r2SCAN+rVV10 gives monoclinic NbI₃ (C2/c) an effective mass of electrons of 9.10 m_0.

r2SCAN+U predicts that monoclinic CoP₂O₇ (P2₁) has an effective mass of electrons of 20.00 m_0.

r2SCAN+U predicts that LaVO3 (P21/c) has an effective mass of electrons of 12.00 m_0.

r²SCAN gives monoclinic SrTiOsO₆ (C2) an effective mass of electrons of 8.40 m_0.

r2SCAN+rVV10 predicts that Ag2TcBr4F2 (P-1) has an effective mass of electrons of 7.00 m_0.